We ran r2SCAN meta-GGA on MgCr2Pt8Cu [P4/mmm] and found that its K_0 is 211 GPa.
When Zn2Zr7N10 [C2/m, No. 12] is calculated with r2SCAN meta-GGA, the K_0 is 185 GPa.
When AlTi3O8 [Pmmn] is calculated with r²SCAN+U, the K_0 is 187 GPa.
When Sc2SbTe [P6_3/mmc, No. 194] is calculated with r²SCAN+rVV10, the K_0 is 72 GPa.
When Lu6PdGe2Si8 [Pmm2, No. 25] is calculated with r2SCAN meta-GGA, the K_0 is 100 GPa.
When PdPtInPb [Cmcm] is calculated with r2SCAN meta-GGA, the K_0 is 111 GPa.
We ran r²SCAN+rVV10 on K2S (potassium sulphide) [Pnma, No. 62] and found that its K_0 is 21 GPa.
When Li2WO4·H2O [Cc, No. 9] is calculated with r2SCAN meta-GGA, the K_0 is 36 GPa.
We ran r2SCAN meta-GGA on Li2Ag8Pb5Mg5S20 [I-4, No. 82] and found that its K_0 is 49 GPa.
When CsPdCu5P2 [P4/mmm, No. 123] is calculated with r2SCAN meta-GGA, the K_0 is 52 GPa.
We ran DFT (PBEsol) on Fe3Co3As [R-3m] and found that its K_0 is 120 GPa.
When Sc2BeB2C [P-6m2, No. 187] is calculated with r2SCAN meta-GGA, the K_0 is 184 GPa.